Computed values

B2GP-PLYP-D3(BJ)//ωB97X-D3(BJ) run on gas-phase ion-pair formation e⁻ + SiEt(NMe2) → Si(NMe2)⁺ + C2H5⁻ + e⁻ (remark: not checked against measurements) finished: reaction threshold energy from thermochemistry at 0 K = 9.48 eV
B2GP-PLYP-D3(BJ)//ωB97X-D3(BJ) run on the gas-phase dissociative electron attachment e⁻ + Mo(vinyl)F5 → MoF5⁻ + C2H3 (remark: not checked against measurements) finished: reaction threshold energy from thermochemistry at 0 K = -1.77 eV
PBE0-D3(BJ)//ωB97X-D3(BJ) run on gas-phase dissociative electron attachment e⁻ + SnCl2(OtBu) → SnCl2 + OtBu⁻ (remark: not checked against measurements) finished: reaction threshold energy from thermochemistry at 0 K = -0.29 eV
ωB97M-V//ωB97X-D3(BJ) run on ionizing collision of an electron with a free GeClBr molecule producing GeBr + Cl⁺ + 2e (remark: not checked against measurements) finished: reaction threshold energy from thermochemistry at 0 K = 17.01 eV
r2SCAN-D4//ωB97X-D3(BJ) run on gas-phase dissociative ionization e⁻ + GeH(OMe)3 → Ge(OMe)3 + H⁺ + 2 e⁻ (remark: not checked against measurements) finished: reaction threshold energy from thermochemistry at 0 K = 16.88 eV
r2SCAN-D4//ωB97X-D3(BJ) run on gas-phase dissociative electron attachment e⁻ + Sn(nBu)Cl2 → SnCl2⁻ + nBu (remark: not checked against measurements) finished: reaction threshold energy from thermochemistry at 0 K = -0.82 eV
ωB97M-V//ωB97X-D3(BJ) run on gas-phase ion-pair formation e⁻ + GeCl3(NHMe) → GeCl2(NHMe)⁺ + Cl⁻ + e⁻ (remark: not checked against measurements) finished: reaction threshold energy from thermochemistry at 0 K = 7.73 eV
PBE0-D3(BJ)//ωB97X-D3(BJ) run on the gas-phase dissociative ionization e⁻ + InH(OH2) → In(OH2) + H⁺ + 2 e⁻ (remark: not checked against measurements) finished: reaction threshold energy from thermochemistry at 0 K = 16.14 eV
r2SCAN-D4//ωB97X-D3(BJ) run on the gas-phase dissociative ionization e⁻ + GaH2(SMe) → GaH2⁺ + SMe + 2 e⁻ (remark: not checked against measurements) finished: reaction threshold energy from thermochemistry at 0 K = 10.63 eV
r2SCAN-D4//ωB97X-D3(BJ) run on the gas-phase dissociative ionization e⁻ + W(C6H6)(CO)3 → W(C6H6)(CO)2 + CO⁺ + 2 e⁻ (remark: not checked against measurements) finished: reaction threshold energy from thermochemistry at 0 K = 16.72 eV
r2SCAN-D4//ωB97X-D3(BJ) run on the gas-phase dissociative ionization e⁻ + Ir(iPr-amd)(CO)2 → Ir(iPr-amd)(CO)⁺ + CO + 2 e⁻, iPr-amd: N,N'-diisopropylacetamidinato (remark: not checked against measurements) finished: reaction threshold energy from thermochemistry at 0 K = 9.62 eV
PBE0-D3(BJ)//ωB97X-D3(BJ) run on dissociative electron ionisation of isolated Sc(OH)2 (products: Sc(OH), OH⁺, 2 e⁻) (remark: not checked against measurements) finished: reaction threshold energy from thermochemistry at 0 K = 18.10 eV
r2SCAN-D4//ωB97X-D3(BJ) run on the gas-phase dissociative ionization e⁻ + PtOBr2 → PtOBr⁺ + Br + 2 e⁻ (remark: not checked against measurements; a ground state's spin is unsure) finished: reaction threshold energy from thermochemistry at 0 K = 12.08 eV
B2GP-PLYP-D3(BJ)//ωB97X-D3(BJ) run on dissociative ionization of gas-phase NiCl2(AsH3) by electron impact to give NiCl(AsH3)⁺ + Cl + 2e⁻ (remark: not checked against measurements) finished: reaction threshold energy from thermochemistry at 0 K = 11.14 eV
ωB97M-V//ωB97X-D3(BJ) run on gas-phase dissociative ionization e⁻ + SiMe(NH2)2 → Si(NH2)2⁺ + CH3 + 2 e⁻ (remark: not checked against measurements) finished: reaction threshold energy from thermochemistry at 0 K = 9.80 eV
B2GP-PLYP-D3(BJ)//ωB97X-D3(BJ) run on dissociative ionization of gas-phase SeHCl by electron impact to give SeH⁺ + Cl + 2e⁻ (remark: not checked against measurements) finished: reaction threshold energy from thermochemistry at 0 K = 12.13 eV
B2GP-PLYP-D3(BJ)//ωB97X-D3(BJ) run on the gas-phase dissociative ionization e⁻ + Zn(NHMe) → Zn + NHMe⁺ (rearranged) + 2 e⁻ (remark: not checked against measurements) finished: reaction threshold energy from thermochemistry at 0 K = 6.63 eV
r2SCAN-D4//ωB97X-D3(BJ) run on the gas-phase dissociative electron attachment e⁻ + Ta(NtBu) → Ta + NtBu⁻ (remark: not checked against measurements; an atom's spin-orbit lowering may be too small) finished: reaction threshold energy from thermochemistry at 0 K = 5.43 eV
r2SCAN-D4//ωB97X-D3(BJ) run on the gas-phase ion-pair formation e⁻ + Ga(OAc)3 → Ga(OAc)2⁺ + OAc⁻ + e⁻ (remark: not checked against measurements) finished: reaction threshold energy from thermochemistry at 0 K = 7.90 eV
ωB97M-V//ωB97X-D3(BJ) run on dissociative (e,2e) reaction of gas-phase InI yielding In⁺ and atomic I (remark: not checked against measurements) finished: reaction threshold energy from thermochemistry at 0 K = 8.88 eV
PBE0-D3(BJ)//ωB97X-D3(BJ) run on gas-phase dissociative ionization e⁻ + SiEt2 → SiEt⁺ + C2H5 + 2 e⁻ (remark: not checked against measurements) finished: reaction threshold energy from thermochemistry at 0 K = 9.66 eV
PBE0-D3(BJ)//ωB97X-D3(BJ) run on the gas-phase ion-pair formation e⁻ + GaEtCl → GaEt⁺ + Cl⁻ + e⁻ (remark: not checked against measurements) finished: reaction threshold energy from thermochemistry at 0 K = 6.86 eV
CCSD(T)//ωB97X-D3(BJ) run on dissociation of an isolated IrHCl molecule into IrH and Cl⁻ upon capture of a free electron (remark: not checked against measurements) finished: reaction threshold energy from thermochemistry at 0 K = -0.20 eV
ωB97M-V//ωB97X-D3(BJ) run on dissociation of an isolated MoF2 molecule into MoF and F⁻ upon capture of a free electron (remark: not checked against measurements) finished: reaction threshold energy from thermochemistry at 0 K = 1.92 eV
ωB97M-V//ωB97X-D3(BJ) run on gas-phase dissociative ionization e⁻ + RhMeCl → RhCl⁺ + CH3 + 2 e⁻ (remark: not checked against measurements) finished: reaction threshold energy from thermochemistry at 0 K = 11.08 eV
B2GP-PLYP-D3(BJ)//ωB97X-D3(BJ) run on the gas-phase dissociative ionization e⁻ + Re(O)Me → ReMe⁺ + O + 2 e⁻ (remark: not checked against measurements; includes a large, rough spin-orbit shift) finished: reaction threshold energy from thermochemistry at 0 K = 13.81 eV
CCSD(T)//ωB97X-D3(BJ) run on dissociation of an isolated RuClBr3 molecule into RuBr3 and Cl⁻ upon capture of a free electron (remark: not checked against measurements; some of this molecule's thresholds have a large triples correction) finished: reaction threshold energy from thermochemistry at 0 K = -1.02 eV
CCSD(T)//ωB97X-D3(BJ) run on gas-phase ion-pair formation e⁻ + Si(iBu)Cl2 → SiCl2⁻ + iBu⁺ (rearranged) + e⁻ (remark: not checked against measurements) finished: reaction threshold energy from thermochemistry at 0 K = 7.36 eV
ωB97M-V//ωB97X-D3(BJ) run on gas-phase dissociative electron attachment e⁻ + InH2(NEtMe) → InH(NEtMe)⁻ + H (remark: not checked against measurements) finished: reaction threshold energy from thermochemistry at 0 K = 1.42 eV
r2SCAN-D4//ωB97X-D3(BJ) run on gas-phase negative ion formation via e⁻ + NbBr4 → NbBr3⁻ + Br (remark: not checked against measurements) finished: reaction threshold energy from thermochemistry at 0 K = 1.46 eV
PBE0-D3(BJ)//ωB97X-D3(BJ) run on the gas-phase dissociative electron attachment e⁻ + WCl5(NCO) → WCl4(NCO)⁻ + Cl (remark: not checked against measurements) finished: reaction threshold energy from thermochemistry at 0 K = -1.00 eV
r2SCAN-D4//ωB97X-D3(BJ) run on dissociation of an isolated SnCl3(NSi2H6) molecule into SnCl2(NSi2H6) and Cl⁻ upon capture of a free electron (remark: not checked against measurements) finished: reaction threshold energy from thermochemistry at 0 K = -0.05 eV